{"formula": "Ti3Ag", "sg": "P4/nmm, No. 129", "case": "(100) slab, film thickness 5.7 Å", "xc": "HSE03", "remark": "doubtful: the cells may differ in a second way, such as a distortion that only some of them made, so their differences needn't come from the stated change", "density of states within about 0.2 eV of the Fermi level [states/eV per atom]": 0.810}
{"formula": "PtZn7", "sg": "Fm-3m", "xc": "r²SCAN", "density of states within about 0.4 eV of the Fermi level [states/eV per atom]": 0.225}
{"formula": "Pt10SeS7", "sg": "P1", "xc": "PBEsol", "energy of formation [eV/atom]": -0.38}
{"formula": "HfTa5Mo4", "sg": "P4/mmm", "case": "(110) surface, 9.1 Å film", "xc": "HSE12", "work function [eV]": 4.71}
{"formula": "Ti3RhCo2Ir6", "sg": "P2/m", "xc": "PET-OMat-S (machine-learned potential)", "shear modulus (Hill average) [GPa]": 142.1, "Young's modulus (Hill average) [GPa]": 358.7, "highest zone-centre vibration of the computed cell [cm⁻¹]": 264.9, "energy of mixing from Ti3RhCo8 and Ti3RhIr8 in the P2/m structure [meV/atom]": -5.216, "Poisson's ratio (Hill average)": 0.263, "longitudinal speed of sound in a polycrystal [km/s]": 5.400}
{"formula": "LiMgH3", "sg": "R-3", "case": "(11-20) surface, 9.9 Å film", "xc": "r²SCAN", "surface energy [J/m2]": 0.65}
{"formula": "Y2Rh2Au", "sg": "P4/mbm, No. 127", "case": "(100) slab, film thickness 7.1 Å", "xc": "PBEsol", "work function [eV]": 3.27}
{"formula": "YCuO3", "sg": "Pbcm, No. 57", "case": "mercury dopant on a copper site, site fraction 1/8", "xc": "LDA+U", "net spin moment of the cell [μB]": 1, "largest spin moment on one atom [μB]": 0.196}
{"formula": "CeAgCd2", "sg": "Fm-3m", "case": "neutral Ag-on-Cd antisite, 32-atom cell", "xc": "PBEsol", "remark": "doubtful", "net spin moment of the cell [μB]": 5.742}
{"formula": "PtSbSe", "sg": "P3m1, No. 156", "case": "molybdenum dopant on an antimony site, site fraction 1/9", "xc": "PET-OMAD-S (machine-learned potential)", "substitution energy [eV]": 1.73}
{"formula": "CaAs2", "sg": "Pnma", "case": "(001) surface, 15.5 Å film", "xc": "HISS", "theoretical band gap [eV]": 0.00}
{"formula": "VWPt6", "sg": "P-6m2, No. 187", "case": "neutral antisite vanadium on the platinum sublattice (site 1 of 2), periodic cell with 24 atoms", "xc": "r²SCAN+SOC", "density of states within about 0.4 eV of the Fermi level [states/eV per atom]": 0.784}
{"formula": "Na2MgSnSe4", "sg": "I-4, No. 82", "case": "(100) slab, film thickness 13.8 Å", "xc": "LDA", "remark": "doubtful: it includes the strain energy of another functional's geometry", "surface energy [J/m2]": 0.41}
{"formula": "Ti5Sb3", "sg": "I4/mcm, No. 140", "case": "(101) slab, film thickness 9.6 Å", "xc": "PET-OMat-S (machine-learned potential)", "surface energy [J/m2]": 0.87}
{"formula": "hexagonal TaB2", "case": "silver dopant on a tantalum site, site fraction 1/24", "xc": "r²SCAN+SOC", "density of states within about 0.4 eV of the Fermi level [states/eV per atom]": 0.297}
{"formula": "ordered YSe0.25S1.75", "sg": "P1, No. 1", "xc": "r²SCAN", "transverse speed of sound in a polycrystal [km/s]": 2.839, "elastic Debye temperature [K]": 330.6}